Formula, Space group, System, Method, Remark, Result
hafnia, "Pca2_1, no. 29", "Mo at an interstitial site (Mo_i), atoms exchanged with reservoirs of the pure elements", HSE06, a lower state may be missing; a hybrid suits this metal reservoir poorly; not checked against measurements, formation energy at the VBM for charge state +1 2.56 eV; formation energy at the VBM for charge state 0 6.86 eV
amorphous oxide with a metal composition of In:Ga:Zn = 2:1:1, -, "In atom (bonded to 6 O; to 5 O without the defect; 3.72 Å from the defect) at an O vacancy (charge +2; the missing O was bonded to 1 In, 1 Ga and 1 Zn; nearest metals Ga at 2.1 Å, Zn at 2.1 Å, In at 2.3 Å, In at 3.7 Å and In at 3.8 Å)", r2SCAN, "not checked against measurements; a learned potential made the glass; without the cell's charged background, about 0.2 eV higher per unit of positive charge; with the core hole its sign may differ", initial-state In 1s binding energy relative to the average for indium in the defect-free film 0.31 eV; initial-state In 1s core-level binding energy shift relative to the same atom in the defect-free structure 0.45 eV
gaseous VCl3I, -, name: trichloroiodovanadium, PBE0-D3(BJ)//ωB97X-D3(BJ), "not checked against measurements; probably a little low, as the bonds to iodine come out too short", vertical electron affinity 3.53 eV; vertical photodetachment energy of the anion 4.28 eV
NH3 adsorbed on Co(0001), -, -, rev-vdW-DF2, this method missed its lab check, binding energy to the surface (negative if bound) -0.91 eV
dissociation of adsorbed Ti(N(CH3)2)3 into adsorbed Ti(N(CH3)2)2 and N(CH3)2 on Al-terminated Al3Ti(110), -, -, harmonic transition-state theory on r2SCAN+rVV10//rev-vdW-DF2, the same calculation in rev-vdW-DF2 missed its lab check on barriers; the program warned about an electronic state, log10 kf(200 °C) in s⁻¹ 1.6; log10 kf(300 °C) in s⁻¹ 3.5; log10 kf(400 °C) in s⁻¹ 4.8
asymmetric Σ3 [1-10] tilt boundary in NaCl-type TiN with (55-1) of one grain facing (117) of the other, -, -, r2SCAN, not checked against measurements, bulk work of separation W_sep for the same planes as the GB 5.04 J/m²
the reaction NiCp(NO)(g) + 2 SiH3CH3(g) → NiSi2(s) + CpH(g) + 3/2 H2(g) + NO(g) + 2 CH4(g), -, -, r2SCAN+rVV10//rev-vdW-DF2, "this method missed its lab check, putting depositions too far uphill", "electronic energy of reaction -1.12 eV; free energy change of the reaction at 200 °C, 1 bar of each gas -2.41 eV; free energy change of the reaction at 300 °C, 1 bar of each gas -2.69 eV; free energy change of the reaction at 400 °C, 1 bar of each gas -2.96 eV"
rhodium aluminide, "Pm-3m, no. 221", "F_i diffusion, exposed to HF and H2 at 1 bar each, extrapolated from infinite dilution, ignoring compound formation", r2SCAN+rVV10 + harmonic transition-state theory on rescaled r2SCAN geometries and vibrations, not checked against measurements, base-10 logarithm of the permeability in atoms per meter per second at 100 °C -39.2; base-10 logarithm of the permeability in atoms per meter per second at 400 °C -13.8; base-10 logarithm of the permeability in atoms per meter per second at 800 °C -1.9
rutile germania, -, "Si–vacancy defect pair (Si_Ge–V_Ge), charge -4, C1 but nearly Cs symmetry, local vibrational mode: the only one, mostly of atoms other than the defect's Si", r2SCAN, "its lab check passed, but had no case like this", ν_harm 976 1/cm; harmonic vibrational frequency with silicon-30 substituted for the defect's silicon-28 atom 973 1/cm; harmonic LVM frequency with one ¹⁶O located 1.66 Å from the defect Si replaced by ¹⁸O 941 1/cm
Rh6Sn4B, "P6_3/mmc, no. 194", geometry optimized at the r²SCAN level, PBEsol + Boltzmann transport with a constant mean free path, not checked against measurements, "Δρ⊥/ρ0 (orbital, averaged over three axes, Bλ = 100 T·nm) 1.1 %; Δρ⊥/ρ0 (orbital, averaged over three axes, Bλ = 1000 T·nm) 44 %; orbital Δρ/ρ (B ∥ I, three-axis average, Bℓ = 100 T nm) 0.43 %; orbital Δρ/ρ (B ∥ I, three-axis average, Bℓ = 1000 T nm) 14 %"
Ir(111) with one fcc-bound O atom per four top-layer Ir atoms (2×2 periodicity), -, "surface Ir atom (bonded to 9 Ir, and to S of the adsorbate; 1.2 Å below the adsorbate-free surface's top heavy atom) beside intact adsorbed H2S, surface coverage 0.98 nm⁻²", r2SCAN on r2SCAN+rVV10 geometries, -, Ir Bader charge (ground state) -0.01 e; q_Bader(Ir) with the core hole (hole charge included) -0.16 e
"TMS-capped α-cristobalite SiO2(101) (2.4 OTMS/nm², 2.4 OH/nm²)", -, "etch step (*O)Si(CH3)3 + HCl(g) + H2O(g) → (*O)SiCl(CH3)2 + CH4(g) + H2O(g) (HCl replacing CH3, with H2O as the proton's relay), 1.63 nm² surface cell", rev-vdW-DF2//r2SCAN+rVV10, not checked against measurements, "E_coads of both molecules before reaction (negative if bound) -1.22 eV; reaction energy from the separated reactants to the separated products -1.21 eV; reaction energy to the adsorbed products, referenced to the separated reactants, excluding desorption -1.67 eV; energy required to desorb both product molecules into the gas phase 0.46 eV"
amorphous oxide of In and Zn in the atomic ratio 1:5, -, "Zn atom (neighbours O at 1.94, 1.94 and 1.95 Å; H at 1.64 Å; nearest metal Zn at 2.97 Å; 1.64 Å from the defect) at interstitial H (charge -1; as H on metal; nearest metals Zn at 1.6 Å, Zn at 1.7 Å, Zn at 2.4 Å, Zn at 2.6 Å and Zn at 3.1 Å)", LAK on r2SCAN geometries, such values missed their lab check; a learned potential made the glass; usually not the lowest form at this charge, QCC C_Q for Zn-67 -8.1 MHz; ηQ 0.36
"Si0.5Ge0.5(100), with OH on each dimer's Si and H on its Ge, on alternate sides of the row, after replacing 3.3 OH per nm² by Cl", -, 1.23 nm² cell, HSE06//r2SCAN+rVV10, one random arrangement of the alloy; r2SCAN+rVV10 missed its lab check on level shifts, "change in vacuum level on surface modification, aligned to the potential in the slab interior 0.98 eV"
amorphous oxide with a metal composition of In:Ga:Zn = 4:1:1, -, "In atom (with a share of the trapped electrons; neighbours O at 2.04, 2.14, 2.17 and 2.21 Å; nearest metal In at 3.14 Å; 1.96 Å from the defect) at an O vacancy (charge 0; the missing O was bonded to 4 In; nearest metals In at 1.6 Å, In at 2.0 Å, In at 2.2 Å, In at 2.6 Å and Ga at 3.7 Å)", HSE06 on r2SCAN geometries, "such values missed their lab check, which had only other elements; a learned potential made the glass; it may ionize in a larger cell", C_Q(¹¹⁵In) -303 MHz; ηQ 0.07
gas-phase dissociative electron attachment e⁻ + WF6(NMe3) → WF5(NMe3)⁻ + F, -, -, r2SCAN-D4//ωB97X-D3(BJ), not checked against measurements, thermochemical threshold at 0 K 2.83 eV
zinc blende Al0.67Sc0.33N with La on 12.5% of the cation sites, -, "stress-free, one quasi-random Al26Sc16La6N48 cell", r2SCAN+rVV10, -, effective number of nearest neighbors of N 3.5; average bond distance of N to its bonded neighbors 1.987 Å
"Cl/CoSi2(100), Si-terminated, CaF2-type substrate, one adsorbed Cl atom per cell", -, 113 Å² surface supercell, r2SCAN, the bare face reconstructs in this cell, mean length of the Si–Cl bonds joining the added atoms to the substrate 2.12 Å
amorphous InGaZnO4 bearing 6.9 OH groups per square nanometer, -, "C atom (bonded to 3 H and C; one of 3 alike) of intact adsorbed GaEt3, surface coverage 0.86 nm⁻²", PBEsol ΔSCF on r2SCAN+rVV10 geometries, "its lab check passed, but had no case like this; one small patch, and a learned potential made the glass; the surface is metastable, as it has a lower form", "C 1s binding energy (referenced to the vacuum level of the adsorbate-free surface, calibrated to one measured line) 289.16 eV"
amorphous SiO2 layer between (110)-oriented tungsten electrodes with an additional 1.8 oxygen atoms per square nanometre, -, W atom (bonded to 1 Si at 2.36 Å and 10 W at 2.66 to 3.26 Å; in the electrode's outer plane) in a stack, r2SCAN, "one small model of the interface; the stack has a lower, rebuilt form", W Bader charge (ground state) -0.05 e
"Si–O scission (cluster: Si(CH3)(OH)2-OSiH3, model for: low-k OSG, etchant: H3PO4, solvent: water)", -, "microsolvated by 3 extra waters, 1 mol/L etchant, associative route", ωB97M-V/SMD//B3LYP-D4, this method missed its lab check, electronic energy of the entrance-channel complex relative to the separated-reactant asymptote -44.4 kJ/mol; electronic energy of transition state 1 (silicon–oxygen bond formation) referenced to the infinitely separated reactants 2.4 kJ/mol; electronic energy of the adduct intermediate relative to the separated reactants -5.0 kJ/mol; electronic energy of TS2 (Si-O bond cleavage and H transfer) relative to the separated reactants 20.5 kJ/mol; electronic energy of the exit-channel complex relative to the separated-reactant asymptote -40.4 kJ/mol
H-terminated Si(001)-2×1 (except at the reaction site), -, "reaction SiF4(g) → SiF3* + F* (dissociative adsorption) at the two atoms of one dimer (bare Si and bare Si), 2.36 nm² supercell", r2SCAN+rVV10, not checked against measurements, E(pre-reaction complex) − E(surface) − E(gas-phase reactant) -0.28 eV; product energy relative to the isolated reactants -1.99 eV
titanium disilicide, "Fddd, no. 70", "C substituting for Si (C_Si), lattice parameters ordered a < b < c", LAK + defect scattering theory, not checked against measurements; another form has nearly the same energy, "Δρ0,avg/c in the dilute limit 7.72 μΩ cm per at.%"
bixbyite In2O3, Ia-3, "Ag on In's site, on the 24d site with 6 O neighbours at a mean 2.19 Å", DD-RSH-CAM, the carriers may be the host's own; a charge may not be stable, highest stable charge state 2 e